optB86b-vdW predicts that an antiparallel bilayer of WSe2 sliding from AbA BaB to AbA CbC stacking (sites lettered from the bottom, anions in capitals) (remark: not checked against measurements; sensitive to the choice of valence shells) has an interlayer binding energy for AbA BaB stacking of 25.21 meV/Å^2, an activation barrier Ea for lateral sliding from the AbA BaB stacking order of 28.49 meV per unit cell, an E_barrier/area for interlayer sliding from AbA BaB of 3.027 meV/Å^2, a lateral sliding barrier from the AbA CbC-stacked structure of 3.41 meV per unit cell and a maximum interlayer shear traction on sliding away from AbA BaB stacking of 620 MPa.